DFT results

YZr5Si5O20(PO4) (#21) was studied in r2SCAN shifted to the HSE06 gap, where its photon energy at which the direct absorption coefficient reaches 1 μm⁻¹ equals 6.11 eV, its calculated onset–gap separation (E_onset − E_gap) equals 0.27 eV, its photon energy at which the direct absorption coefficient reaches 10 μm⁻¹ equals 6.76 eV, its direct optical absorption coefficient α at λ = 589 nm equals 0.00 per μm and its photovoltaic efficiency limit of a 0.5 μm film from direct optical transitions equals 0.0 %.
Within r2SCAN+U, MnSeO4 (#31) is found to have a mh* along a of 4.9 m₀, a hole effective mass along the c axis of 12 m₀ and a mh* (∥ b) of 32 m₀.
NaLi3GeO4 (#88) was studied in r2SCAN, where its in-plane (ab) hole effective mass equals 8.3 m₀ and its hole effective mass along the c axis equals 22 m₀.
Sr2CaSnH2 (#63) was studied in r2SCAN+rVV10, where its tin 5s occupation number per atom equals 1.7, its tin 5s band centre (filled states only, valence band top at zero) equals -6.12 eV, its tin 5p occupation number per atom equals 4.4, its tin 5p band centre (filled states only, valence band top at zero) equals -0.64 eV, its hydrogen 1s occupation number per atom equals 1.6 and its hydrogen 1s band centre (filled states only, valence band top at zero) equals -3.76 eV.
PbMoO3(SeO3) (P-1) was studied in r2SCAN, where its electron DOS effective mass equals 3.2 m₀, its electron effective density of states (Nc) at 300 K equals 1.4e+20 per cm³, its splitting between the lowest and second-lowest conduction bands equals 0.00 eV, its valence-band hole effective mass equals 2.8 m₀, its density of states effective mass of holes equals 4.1 m₀ and its valence band effective density of states Nv at 300 K equals 2e+20 per cm³.
Within r2SCAN, the 99Ru Mössbauer spectrum of LaRuZnGa2 (P4/mmm) is found to have a ruthenium isomer shift referenced to metallic ruthenium of -0.23 mm/s, an electric quadrupole interaction parameter eQV_zz for ruthenium of -0.05 mm/s, an EFG Vzz (Ru) of -0.61 ×10²¹ V/m² and an EFG asymmetry parameter η at the Ru site of 0.00.
Fr2CrS2 (#72) was studied in r2SCAN+SOC, where its magnetocrystalline anisotropy K equals 0.36 MJ/m³ and its MCA energy equals 0.38 meV per magnetic atom.
Within r2SCAN+rVV10, C4H14F5N2Sc (#72) is found to have an average Bader volume of N of 12.2 Å^3, an average Bader volume of H of 4.7 Å^3, an average Bader volume of Sc of 8.1 Å^3, an average Bader volume of C of 8.2 Å^3 and an average Bader volume of F of 16.1 Å^3.